formula  space group  method  result
ScFeRh2Sb2  Pmn21  r2SCAN  site moments (Sc) -0.09 μB; site moments (Fe) 3.25 μB
La6P3Se2S  C2/m  r2SCAN+rVV10  width of hyperbolic range 0.00 eV; mean interband ε2 from 800 to 2500 nm 2.1